compound, case, functional, remark, result
"SiO2 (amorphous, Si-CH3 coverage 4.1 nm⁻²)", "C atom (in C5H2F6O2; bonded to 3 F and C; one of 2 alike) of reacted hexafluoroacetylacetone (enol) (turned into C6H5F6O2 (with CH3 from the slab, on Si)), at a coverage of 0.69/nm²", r2SCAN+rVV10, "one small patch, and a learned potential made the glass; other products may be lower", shortest bond length C-F 1.34 Å; longest bond length C-F 1.35 Å; bond length C-C 1.51 Å; height above the adsorbate-free surface's top heavy atom -0.9 Å
a-InGaZnO4 (cooling rate 3 K/ps), "Ga atom (bonded to 4 O; 2.37 Å from the defect) at interstitial H (charge +1; as a hydroxyl; nearest metals Ga at 2.3 Å, Ga at 2.4 Å, In at 2.6 Å, Ga at 3.0 Å and Ga at 3.0 Å)", r²SCAN, such values missed their lab check; a learned potential made the glass, quadrupole coupling C_Q of ⁷¹Ga -28.8 MHz; field-gradient asymmetry η 0.47